First-principles data

francium bismuth antimonide (Fr9Bi2Sb) (Immm) was studied in HSE06 hybrid DFT, where its longest Fr bond length in the first coordination shell equals 4.926 Å.